Simulation summary

At the r2SCAN + Landauer transport level, the Rh/H/Rh sandwich with fcc (111) leads and an H coverage of 12.4 atoms/nm² (bottom layer named first, in-plane close-packed rows parallel, upper lead aligned with lower lead) (remark: this method missed its lab check on sharp joins of pure metals; an idealized interface; it has moments that may be an artifact) shows a RA product of 0.0950 fΩ m², a mean electron reflection probability of 17.1 % and an area-normalised Landauer conductance, G/A of 1.801 ×10¹⁵ S/m². At the LAK + Landauer transport level, the asymmetric 40.5° grain boundary (5 -14 3)/(-5 -13 6) (Σ23) in fcc Cu (remark: the same calculation in r2SCAN missed its lab check) shows a RA product of 0.200 fΩ m², a mean electron reflection probability of 18.5 % and an area-normalised Landauer conductance, G/A of 0.9217 ×10¹⁵ S/m². At the PBEsol + Landauer transport level, the Σ3 (55-1)/(117)[1-10] asymmetric tilt grain boundary in rock-salt TiN (remark: the same calculation in r2SCAN missed its lab check on pure metals' clean boundaries; a lower structure may exist) shows a RA product of 1.58 fΩ m², a mean probability of electron backscattering into the (55-1) grain for incidence from that grain of 67.2 %, a mean probability of electron backscattering into the (117) grain for incidence from that grain of 64.1 % and an area-normalised Landauer conductance, G/A of 0.4153 ×10¹⁵ S/m². At the PBEsol + Landauer transport level, the Σ67 (972)[-111] symmetric tilt grain boundary in fcc Al (remark: the same calculation in r2SCAN missed its lab check) shows a RA product of 0.329 fΩ m², a mean electron reflection probability of 32.5 % and an area-normalised Landauer conductance, G/A of 0.9869 ×10¹⁵ S/m². At the PBEsol + Landauer transport level, the Σ17 (530)[001] symmetric tilt grain boundary in bcc W (remark: the same calculation in r2SCAN missed its lab check) shows a RA product of 1.39 fΩ m², a mean electron reflection probability of 56.3 % and an area-normalised Landauer conductance, G/A of 0.4036 ×10¹⁵ S/m². According to LAK + Landauer transport, the hcp Ru(0001) / Al2Mo-terminated R-3c Al5Mo(0001) junction (listed from the bottom up, matched at 3:1 surface cells, strained by up to 2.3%, close-packed rows parallel) (remark: the same calculation in r2SCAN missed its lab check on sharp joins of pure metals; an idealized interface; may not be converged) has a RA product of 8.42 fΩ m², an average probability that an electron coming from the lower Ru is reflected of 94.1 %, a R̄ for electrons incident from the upper Al5Mo of 72.6 % and an area-normalised Landauer conductance, G/A of 0.09903 ×10¹⁵ S/m². According to r2SCAN + Landauer transport, the fcc Ir(111) / one sheet of h-BN / fcc Ir(111) junction (listed from the bottom up, matched at 13:16:13 surface cells, strained by up to 1.2%, each crystal's close-packed rows turned from the last one's by 14° then 14°, the two leads twinned, taking the sheet's zigzag rows) (remark: this method missed its lab check on sharp joins of pure metals; an idealized interface) has a RA product of 5.99 fΩ m², a mean electron reflection probability of 91.8 % and an area-normalised Landauer conductance, G/A of 0.1532 ×10¹⁵ S/m². At the LAK + Landauer transport level, the asymmetric 35.4° grain boundary (1 -4 1)/(-11 -4 5) (Σ27) in CsCl-type RuAl (remark: the same calculation in r2SCAN missed its lab check on pure metals' clean boundaries; a form of nearly equal energy has another resistance) shows a RA product of 1.77 fΩ m², a mean probability of electron backscattering into the (1 -4 1) grain for incidence from that grain of 69.6 %, a mean probability of electron backscattering into the (-11 -4 5) grain for incidence from that grain of 70.7 % and an area-normalised Landauer conductance, G/A of 0.3959 ×10¹⁵ S/m².